First-principles data

Compound; Space group; Functional; Result
tetragonal Ta3Ti; P4/mmm; r²SCAN; "d_NN(Ta–Ta) 2.85 Å; shortest Ti–Ta distance 2.85 Å"
monoclinic MnHPO3; P2_1/c; r2SCAN+U; "shortest H–P distance 1.40 Å; shortest P–O distance 1.51 Å; shortest Mn–O distance 2.07 Å"
C2H8AsNO3; P21; r2SCAN+rVV10; "shortest H–O distance 0.98 Å; shortest H–N distance 1.03 Å; shortest C–H distance 1.09 Å; shortest As–O distance 1.71 Å"
FeSn2Te2F2; P-4m2; r²SCAN; "shortest Sn–F distance 2.52 Å; shortest Fe–Te distance 2.62 Å"
orthorhombic PdRaF4; Cmc2_1; r²SCAN; "shortest Pd–F distance 2.13 Å; shortest Ra–F distance 2.71 Å"
orthorhombic Nb2BaXe5F22; Fmmm; r²SCAN; "shortest Nb–F distance 1.90 Å; shortest Xe–F distance 2.01 Å; shortest Ba–F distance 2.76 Å"
Ir2GeSb; Pmc21; r²SCAN; "shortest Ir–Ge distance 2.41 Å; shortest Ir–Sb distance 2.61 Å"
cubic FeMn4Nb; F-43m; r²SCAN; "d_NN(Mn–Mn) 2.38 Å; shortest Mn–Fe distance 2.83 Å; shortest Nb–Mn distance 2.83 Å"
RhIn2; P4/mmm; r²SCAN; shortest Rh–In distance 2.74 Å
TlBiP2Se6; P21/c; r2SCAN+rVV10; "shortest P–Se distance 2.16 Å; shortest Bi–Se distance 2.89 Å; shortest Tl–Se distance 3.26 Å"
Ce4MnBr5; C2/m; r2SCAN+rVV10; "shortest Ce–Mn distance 2.41 Å; shortest Ce–Br distance 2.96 Å"
NbFeRuGa; F-43m; r²SCAN; "shortest Fe–Ga distance 2.62 Å; shortest Nb–Fe distance 2.62 Å; shortest Nb–Ru distance 2.62 Å"